First-principles data

Compound, Space group, Theory, Remark, D(E) averaged from about 0.2 eV below to about 0.2 eV above EF [states/eV per atom]
Au₂BaBiSb, "P2₁/m, #11", r2SCAN, doubtful, 0.342